First-principles data

compound  symmetry  theory  result  measured
orthorhombic Au1 Ti2 W1  No. 40  r²SCAN  crystal density 12.23 g/cm3; ⟨dNN⟩ 2.583 Å; lattice constant a 5.029 Å; b-axis lattice constant 7.246 Å; c 7.102 Å; avg. NN distance at the W site (14 neighbors) 2.936 Å  -
orthorhombic Ge1 Te1  No. 63  GGA-PBEsol  crystal density 6.431 g/cm3; ⟨dNN⟩ 2.842 Å; lattice constant a 5.901 Å; b-axis lattice constant 5.931 Å; c 5.908 Å; avg. NN distance at the Ge site (4 neighbors) 2.927 Å  Ge1 Te1 (R3m): density 6.17 g/cm³ (single crystal, 298 K)
ZnCd2  Fm-3m  r²SCAN  crystal density 7.484 g/cm3; ⟨dNN⟩ 2.755 Å; lattice constant a 6.362 Å; avg. NN distance at the Cd site (4 neighbors) 2.755 Å  -
Zr6PtZn  Pm-3  r²SCAN  crystal density 8.213 g/cm3; ⟨dNN⟩ 2.784 Å; lattice constant a 5.466 Å; avg. NN distance at the Zn site (12 neighbors) 3.065 Å  -
orthorhombic Al3 La4 Ni1  No. 25  r²SCAN  crystal density 5.205 g/cm3; ⟨dNN⟩ 2.795 Å; lattice constant a 4.396 Å; b-axis lattice constant 4.692 Å; c 10.75 Å; avg. NN distance at the Al site (2 neighbors) 2.569 Å  -
orthorhombic As1 Ga4 Sb3  No. 38  r²SCAN  crystal density 5.466 g/cm3; ⟨dNN⟩ 2.562 Å; lattice constant a 4.261 Å; b-axis lattice constant 8.521 Å; c 12.04 Å; avg. NN distance at the Ga site (4 neighbors) 2.609 Å  -
hexagonal Ge1 Ir1 Ta1  No. 189  r²SCAN  crystal density 15.90 g/cm3; ⟨dNN⟩ 2.539 Å; lattice constant a 6.486 Å; c 3.834 Å; avg. NN distance at the Ir site (12 neighbors) 2.804 Å  -
monoclinic F2 H4 K1 Na5  No. 8  r²SCAN  crystal density 1.879 g/cm3; ⟨dNN⟩ 2.366 Å; lattice constant a 17.89 Å; b-axis lattice constant 3.426 Å; c 5.993 Å; lattice angle β of the conventional cell 109.4 deg  -
orthorhombic Ag3 Au3 Nb1 S8 Ta1  No. 21  r²SCAN  crystal density 5.576 g/cm3; ⟨dNN⟩ 2.410 Å; lattice constant a 11.79 Å; b-axis lattice constant 12.20 Å; c 5.985 Å; average distance between Ag and its 4 nearest neighbours 2.540 Å  -
monoclinic In1 K1 S1  No. 11  HSE  crystal density 3.292 g/cm3; ⟨dNN⟩ 2.831 Å; lattice constant a 6.253 Å; b-axis lattice constant 4.432 Å; c 7.437 Å; lattice angle β of the conventional cell 114.5 deg  -
orthorhombic S2 Si1  No. 58  r²SCAN  crystal density 2.975 g/cm3; ⟨dNN⟩ 2.236 Å; lattice constant a 5.356 Å; b-axis lattice constant 5.816 Å; c 3.304 Å; avg. NN distance at the Si site (6 neighbors) 2.323 Å  S2 Si1 (orthorhombic, Ibam): density 2.02 g/cm³
hexagonal Au5 Si1  No. 189  GGA-PBEsol  crystal density 16.79 g/cm3; ⟨dNN⟩ 2.830 Å; lattice constant a 4.953 Å; c 4.714 Å; avg. NN distance at the Au site (12 neighbors) 2.871 Å  -